Q: What does r2SCAN meta-GGA give for AgMgHBr<sub>2</sub> in P2/m (remark: doubtful)?
A: The average electron effective mass is 0.44 m_0.

Q: What does DFT (PBEsol) give for Ga<sub>2</sub>Al<sub>2</sub>GeO<sub>8</sub> in C2/m (uniaxially strained by +0.5% along [010])?
A: The average electron effective mass is 0.33 m_0.

Task: estimate the DFT (PBEsol) result for Y<sub>4</sub>S<sub>5</sub>O in Cm.
Answer: average electron effective mass 0.56 m_0

Task: estimate the r2SCAN meta-GGA result for M'-lutetium tantalate.
Answer: average electron effective mass 1.98 m_0

Task: estimate the DFT (PBE) result for In<sub>4</sub>Al<sub>2</sub>P<sub>3</sub>As<sub>3</sub> in P3m1.
Answer: average electron effective mass 0.05 m_0

Q: What does SCAN give for Sc<sub>2</sub>InGaN<sub>4</sub> in Pmm2?
A: The average electron effective mass is 0.42 m_0.

Q: What does DFT (PBEsol) give for CdHg<sub>2</sub>Zn<sub>2</sub>Te<sub>5</sub> in Imm2 (remark: doubtful: the gap is so narrow that the bands may be inverted)?
A: The average electron effective mass is 0.03 m_0.

Q: What does DFT (PBE) give for Hf<sub>4</sub>Sn<sub>2</sub>SiGeO<sub>16</sub> in Pmmm (+1% strain along [010], no Poisson relaxation)?
A: The average electron effective mass is 0.34 m_0.

Task: estimate the vdW-DF-cx result for a 2D sheet of SnPt<sub>2</sub>S<sub>2</sub>Te<sub>3</sub>Se (uniaxial Δa/a<sub>0</sub> = -1.2%, with a the shortest lattice vector).
Answer: average electron effective mass 0.86 m_0

Task: estimate the DFT (PBE) result for cubic BaZrO3 in Pm-3m (+3% biaxial strain in the (001) plane).
Answer: average electron effective mass 0.52 m_0

Q: What does DFT (PBEsol) give for Y4Ti3SnO14 in R-3m (+1.5% shear strain between [1-100] and [11-20])?
A: The average electron effective mass is 1.51 m_0.

Q: What does DFT (PBEsol) give for SnGeSi<sub>2</sub>O<sub>8</sub> in Imm2?
A: The average electron effective mass is 0.30 m_0.

Q: What does DFT (PBE) give for Fe<sub>2</sub>H<sub>3</sub>P<sub>3</sub>O<sub>9</sub> in P6<sub>3</sub>/m (remark: not the ground state)?
A: The average electron effective mass is 3.17 m_0.

Q: What does DFT (PBE) give for TiSi<sub>2</sub>C<sub>3</sub> in P3m1 ((0001) in-plane biaxial strain of -1.5%)?
A: The average electron effective mass is 0.58 m_0.

Task: estimate the DFT (PBEsol) result for Cu2InAlO4 in C2/m.
Answer: average electron effective mass 0.53 m_0

Q: What does DFT-LDA give for PbZnS<sub>2</sub> in R3m?
A: The average electron effective mass is 0.45 m_0.

Q: What does DFT-LDA give for calcite-type InBO3 in R-3c (-4.5% biaxial strain in the (10-10) plane)?
A: The average electron effective mass is 0.47 m_0.

Task: estimate the DFT (PBEsol) result for HfTiO<sub>4</sub> (hafnium titanate) in Pmc2<sub>1</sub> (remark: doubtful).
Answer: average electron effective mass 1.53 m_0

Q: What does DFT (PBE) give for Y6MoO12 in R-3 (remark: doubtful)?
A: The average electron effective mass is 3.72 m_0.

Q: What does DFT (PBE) give for In2GaAl3N6 in Cm (-3.6% biaxial strain in the (001) plane, other dimensions held)?
A: The average electron effective mass is 0.23 m_0.

Q: What does mBJ give for SnLa<sub>2</sub>TiO<sub>6</sub> in R-3?
A: The average electron effective mass is 1.32 m_0.

Q: What does WC give for BaCaF<sub>4</sub> in P4/mmm ((001) in-plane biaxial strain of +3%)?
A: The average electron effective mass is 0.59 m_0.

Task: estimate the r2SCAN meta-GGA result for GaAl3N4 in Pm (-1% biaxial strain in the (010) plane).
Answer: average electron effective mass 0.29 m_0

Task: estimate the DFT (PBE) result for HfGeO<sub>4</sub> (hafnium germanate) in P-4m2 (at 4 gigapascals).
Answer: average electron effective mass 0.25 m_0

Q: What does r²SCAN+D3(BJ) give for Hf<sub>2</sub>ZrS<sub>3</sub>Se<sub>3</sub> in P3m1 ((0001) biaxial strain, ε<sub>∥</sub> = +1.5%, ε<sub>⊥</sub> = 0)?
A: The average electron effective mass is 0.55 m_0.

Q: What does GLLB-SC give for Na<sub>4</sub>Br<sub>3</sub>Cl in Pm-3m?
A: The average electron effective mass is 0.39 m_0.

Task: estimate the PBE+D3(BJ) result for CaCO<sub>3</sub> (calcium carbonate) in Pnma.
Answer: average electron effective mass 1.40 m_0

Task: estimate the DFT (PBEsol) result for YCl3 in P63/m.
Answer: average electron effective mass 1.16 m_0

Task: estimate the PBE+D3(BJ) result for Ga<sub>8</sub>Te<sub>2</sub>Se<sub>5</sub>S in P3m1 (uniaxially strained by -0.5% along [11-20]).
Answer: average electron effective mass 0.12 m_0

Q: What does DFT (PBEsol) give for YSc<sub>3</sub>InN<sub>5</sub> in Cm ((010) in-plane biaxial strain of +2%)?
A: The average electron effective mass is 0.35 m_0.

Q: What does PBE+D3(BJ) give for ZnSiN<sub>2</sub> (zinc silicon nitride) in R3m?
A: The average electron effective mass is 0.26 m_0.

Task: estimate the DFT (PBE) result for Ba2LaSbO6 in R-3 (+1% biaxial strain in the (0001) plane) (remark: doubtful).
Answer: average electron effective mass 0.67 m_0